We ran HSE06 hybrid DFT on KSb [P2_1/c, No. 14] and found that its high-frequency dielectric constant is 6.96, its index of refraction is 2.64, its optical anisotropy Δn is 0.628, its sub-bandgap reflectance is 0.203 and its α_e is 11.9 Å³ per formula unit. We ran HSE06 hybrid DFT on HfGd2O5 [C2/c, No. 15] and found that its high-frequency dielectric constant is 3.87, its index of refraction is 1.97, its optical anisotropy Δn is 0.072, its sub-bandgap reflectance is 0.106 and its α_e is 13.5 Å³ per formula unit. We ran HSE06 hybrid DFT on Ba3Sc2F12 [P4/mbm] and found that its high-frequency dielectric constant is 2.37, its index of refraction is 1.54, its optical anisotropy Δn is 0.002, its sub-bandgap reflectance is 0.045 and its α_e is 18.8 Å³ per formula unit. We ran r2SCAN meta-GGA on barium pyroborate [P-1, No. 2] and found that its high-frequency dielectric constant is 2.87, its ionic dielectric constant is 6.35, its index of refraction is 1.70, its optical anisotropy Δn is 0.086, its sub-bandgap reflectance is 0.067 and its α_e is 13.0 Å³ per formula unit. We ran r2SCAN meta-GGA on Cd5B3O9F [Cm, No. 8] and found that its high-frequency dielectric constant is 3.42, its ionic dielectric constant is 8.74, its index of refraction is 1.85, its optical anisotropy Δn is 0.074, its sub-bandgap reflectance is 0.089 and its α_e is 23.0 Å³ per formula unit. We ran HSE06 hybrid DFT on SnAuLa [F-43m, No. 216] and found that its high-frequency dielectric constant is 22.7, its index of refraction is 4.77, its optical anisotropy Δn is 0.000, its sub-bandgap reflectance is 0.427 and its α_e is 17.7 Å³ per formula unit. When SnGeSi2 [I-42d, No. 122] is calculated with HSE06 hybrid DFT, the high-frequency dielectric constant is 13.4, the index of refraction is 3.66, the optical anisotropy Δn is 0.016, the sub-bandgap reflectance is 0.326 and the α_e is 18.5 Å³ per formula unit. When Cd3HgS4 [Pmn2_1, No. 31] is calculated with r²SCAN and r²SCAN+rVV10, the high-frequency dielectric constant is 6.06, the ionic dielectric constant is 4.59, the index of refraction is 2.46, the optical anisotropy Δn is 0.015, the sub-bandgap reflectance is 0.178 and the α_e is 30.2 Å³ per formula unit.